Calculated properties

When the V_Zn–N_O complex in ZnGaInO4 [#10] (cation-ordered model, O sublattice site surrounded by 2 Ga + 2 Zn at 1.99 Å on average, spin moment 1 μB at charge +2 and 2 μB at charge +1, higher-energy local minimum at charge +2) is calculated with HSE06 hybrid DFT (remark: the same atoms are lower as another defect; the carrier changes its orbital on the way; from an extrapolated curve; such barriers missed their lab check, and real ones can be far lower), the hole capture barrier E_b (classical, CCD, initial charge state q = +1) is 0.02 eV. When a regular Zn atom (as a self-trapping site) near the interface of amorphous Al2O3 on amorphous InGaZn4O7 (3.5 Å deep in the a-InGaZn4O7 layer measured from interface 2, bonded to 4 O) is calculated with HISS (remark: one site in one model; shallow levels aren't counted), the stable charge q between the valence and conduction band edges of a-InGaZn4O7 is 0.00 e. When the reaction WCl5 → WCl4* + Cl* (dissociative adsorption) on clean Ag(111) (cell cross-section 1.15 nm² parallel to the surface) is calculated with RPBE//r²SCAN+rVV10 (remark: r2SCAN+rVV10 missed its lab check on barriers), the E_a (relative to the adsorbed state) is 0.40 eV, the E_TS − E(separated reactants) is 0.82 eV, the reverse activation energy is 0.14 eV and the effective energy barrier (largest climb from any state to any later state on the path) is 0.82 eV. When Mg on Al's site in α-Al2O3 [R-3c] (net spin 2 μB at charge +1 and 1 μB at charge 0) is calculated with DD-r²SCAN, the (0/+1) defect level above the top of the valence band is 1.30 eV and the (0/+1) defect level below the bottom of the conduction band is 8.85 eV. We ran r²SCAN + one-dimensional multiphonon theory with HSE06 coupling on Y on Hf's site next to a vacancy of O in monoclinic HfO2 [P21/c] (on the O site with 3 Hf neighbours at a mean 2.08 Å, net spin 0 μB at charge +1 and 1 μB at charge 0, in a metastable form at charge 0) (remark: from an extrapolated curve; near or past the s-wave limit, so it only shows fast capture; such values missed their lab check badly, and real capture can be far faster) and found that its direct multiphonon-emission cross section for conduction-band electron capture at 300 K, q = +1 is 5.1e-14 cm². We ran ωB97M-V//ωB97X-D3(BJ) on the gas-phase dissociative ionization e⁻ + ReO2(NMe2) → ReO2 + NMe2⁺ (rearranged) + 2 e⁻ (remark: not checked against measurements) and found that its thermochemical onset at 0 K is 10.20 eV. We ran optB88-vdW//rev-vdW-DF2 on the decomposition of surface-bound H2 to 2 surface-bound hydrogen atoms on Ir(211) already carrying 14.6 F per nm² (1.09 nm² of surface per periodic cell) (remark: the same calculation in rev-vdW-DF2 missed its lab check on clean surfaces' barriers; the layer has a lower arrangement that the search missed; the layer rearranges into a higher form than its reference, and a lower one may exist; getting through the layer probably has a higher barrier; the clean surface's value is doubtful; it binds differently on the clean surface) and found that its ΔE_a,app (covered − clean), with gas-phase reference states is 0.20 eV. When a shorted capacitor of wurtzite AlN (0001) between TiC(110) electrodes (8 cation planes thick, rock-salt TiC strained to fit the film, single domain) is calculated with r²SCAN+rVV10 (remark: this method missed its lab check; an electrode reconstructed; an interface reacted; includes any change in the interface's bonding), the n-type Schottky barrier for P away from the electrode relative to P toward it is 0.42 eV and the effective electrode screening length (λ_eff) is 0.014 Å. When the band of the antisymmetric Si-N stretch of NH bonded to two Si (mixed with the Si-O stretch of OH bonded to Si; one mode per cell) at the reacting site before the step O-H* + HfCl4 → O-HfCl3* + HCl on β-phase Si3N4 (0001) surface with areal densities of 6.0 OH/nm² and 6.0 NH/nm² (cell covering 1.5 square nanometres) is calculated with DFT (PBEsol), the average interatomic distance in the bonds that stretch is 1.730 Å. When the gas-phase protolysis GeCl4 + H2O2 → GeCl3OOH + HCl is calculated with PW6B95-D3(BJ)//ωB97X-D3(BJ), the 298 K reaction enthalpy is 32.7 kJ mol⁻¹. We ran B3LYP-D4/C-PCM on the GaCl2(H2O)-NHGa(OH)2(H2O) cluster model of GaN at the second transition state of gallium–nitrogen bond scission by HF2⁻ in aqueous medium (3 further explicit waters, etchant at 1 mol/L, a path on which the metal first binds the new group; at this point: Ga-F forms and 2 H transfers) and found that its distance between the central Ga and the leaving N is 1.949 Å, its absolute value of the imaginary frequency is 80 cm-1, its gallium–fluorine separation along the forming bond is 2.596 Å and its angle between the forming bond and the leaving-group bond is 75 deg. We ran RPBE on Si dangling-bond defect backed by Ge, O and Si, one each, near the interface of HfO2/SiO2 on Si0.5Ge0.5(001) strained to Si (0.7 Å into the Si0.5Ge0.5 from interface 1, the upper (001) face of Si0.5Ge0.5 against SiO2, total charge 0, reaction: among the atoms of Si• + H2S, a step that breaks Ge-Si, Hf-S and S-H and forms Si-H and Si-S) (remark: one path at one site in one model; a more direct path may be much lower; not checked against measurements) and found that its transition-state energy relative to the isolated neutral dangling bond and gas-phase H2S is 1.85 eV.